Computed values

DFT (PBEsol) predicts that the TiTaS2(100) surface [No. 44] (9.8 Å film) has an electronic density of states near the Fermi level (within about 0.2 eV) of 0.918 states/eV per atom. DFT-LDA predicts that the IrCoGeSi(100) surface [No. 4] (9.3 Å film) has an electronic density of states near the Fermi level (within about 0.2 eV) of 0.844 states/eV per atom. MS2 gives a sheet of HfSeTe [P3m1] (2 layers) an electronic density of states near the Fermi level (within about 0.2 eV) of 0.163 states/eV per atom. DFT (PBE) gives the GaSn(100) surface [No. 119] (16.6 Å film) an electronic density of states near the Fermi level (within about 0.2 eV) of 0.449 states/eV per atom. DFT (PBE) predicts that the ZrTi4N5(001) surface [No. 87] (6.5 Å film) has an electronic density of states near the Fermi level (within about 0.2 eV) of 0.463 states/eV per atom. DFT (PBEsol) predicts that the NbSiAs(100) surface [No. 129] (10.4 Å film) has an electronic density of states near the Fermi level (within about 0.2 eV) of 0.406 states/eV per atom. DFT (PBEsol) gives the (010) surface of NiSi [Pmmn] (8.2 Å film) an electronic density of states near the Fermi level (within about 0.2 eV) of 0.292 states/eV per atom. DFT (PBE) predicts that ScNi2Si2 [No. 139] has an electronic density of states near the Fermi level (within about 0.2 eV) of 0.698 states/eV per atom. r2SCAN meta-GGA predicts that the (100) surface of Ti2SiGe3 [C2] (4.3 Å film) has an electronic density of states near the Fermi level (within about 0.2 eV) of 0.712 states/eV per atom. PBEsol+D3 gives the Au(111) surface [No. 225] (11.8 Å film) an electronic density of states near the Fermi level (within about 0.2 eV) of 0.254 states/eV per atom. DFT-LDA gives the CoNiGe2(010) surface [No. 26] (11.9 Å film) an electronic density of states near the Fermi level (within about 0.2 eV) of 0.413 states/eV per atom. r2SCAN+SOC predicts that the WMo(010) surface [No. 65] (8.9 Å film) has an electronic density of states near the Fermi level (within about 0.2 eV) of 0.739 states/eV per atom. DFT-LDA gives a (100)-oriented slab of AgAl3 (about 10 Å thick ({111} on the underlying cubic axes), with Sn for the outermost Al) (remark: doubtful) an electronic density of states near the Fermi level (within about 0.2 eV) of 0.402 states/eV per atom. DFT (PBE) predicts that the Ru2IrAg(110) surface [No. 47] (8.9 Å film) has an electronic density of states near the Fermi level (within about 0.2 eV) of 1.252 states/eV per atom. DFT (PBEsol) gives Au2InGa2 [No. 194] an electronic density of states near the Fermi level (within about 0.2 eV) of 0.366 states/eV per atom. DFT-LDA gives SrAg2Sn2 [No. 139] an electronic density of states near the Fermi level (within about 0.2 eV) of 0.316 states/eV per atom. AM05 predicts that the (10-10) surface of TiMoN2 [P-3m1] (9.8 Å film) has an electronic density of states near the Fermi level (within about 0.2 eV) of 0.470 states/eV per atom. DFT (PBEsol) predicts that the BaCr2As2(101) surface [No. 139] (7.6 Å film) (remark: not the ground state) has an electronic density of states near the Fermi level (within about 0.2 eV) of 0.675 states/eV per atom, a spin polarization near the Fermi level of -10.75 % and a maximum local spin moment of 2.970 μ_B. DFT (PBE) gives the Pd7Ga3(010) surface [No. 12] (8.2 Å film) an electronic density of states near the Fermi level (within about 0.2 eV) of 0.433 states/eV per atom. DFT-LDA predicts that HfTiSi2 [Pmc21] has an electronic density of states near the Fermi level (within about 0.2 eV) of 0.293 states/eV per atom. revPBE gives the C49 TiSi2(001) surface (10.6 Å film) an electronic density of states near the Fermi level (within about 0.2 eV) of 0.310 states/eV per atom. DFT (PBEsol) gives the HfMoSi(001) surface [No. 62] (8.1 Å film) an electronic density of states near the Fermi level (within about 0.2 eV) of 0.608 states/eV per atom. PBE+D3(BJ) gives an ultrathin sheet of NbCoTe2 [No. 14] (2 layers) an electronic density of states near the Fermi level (within about 0.2 eV) of 0.803 states/eV per atom. DFT (PBE) predicts that the TiGeSi(001) surface [No. 15] (4.4 Å film) has an electronic density of states near the Fermi level (within about 0.2 eV) of 0.752 states/eV per atom. PBE+D3(BJ) gives an ultrathin sheet of TiSnSe4 [No. 10] (1 layer) an electronic density of states near the Fermi level (within about 0.2 eV) of 0.214 states/eV per atom. DFT-LDA predicts that the VSi2(001) surface [No. 70] (10.4 Å film) has an electronic density of states near the Fermi level (within about 0.2 eV) of 0.781 states/eV per atom. DFT-LDA predicts that a (110)-oriented slab of Nb (about 9 Å thick) has an electronic density of states near the Fermi level (within about 0.2 eV) of 1.330 states/eV per atom. WC predicts that a (001)-oriented slab of MgO (about 10 Å thick, with Ni for the outermost Mg) has an electronic density of states near the Fermi level (within about 0.2 eV) of 0.239 states/eV per atom, a spin polarization near the Fermi level of -54.97 % and a maximum local spin moment of 1.449 μ_B. RPBE+D3+SOC gives a (0001) film of Ag (about 10 Å thick) an electronic density of states near the Fermi level (within about 0.2 eV) of 0.297 states/eV per atom. DFT (PBE) predicts that the (010) surface of Fe3Co [Cmmm] (8.1 Å film) has an electronic density of states near the Fermi level (within about 0.2 eV) of 0.883 states/eV per atom, a spin polarization near the Fermi level of -50.16 % and a maximum local spin moment of 2.742 μ_B. DFT (PBEsol) predicts that the NbVCO(11-20) surface [No. 160] (7.6 Å film) has an electronic density of states near the Fermi level (within about 0.2 eV) of 0.688 states/eV per atom. DFT (PBE) predicts that CsCl-type SiRu [Pm-3m] (remark: doubtful) has an electronic density of states near the Fermi level (within about 0.2 eV) of 0.130 states/eV per atom.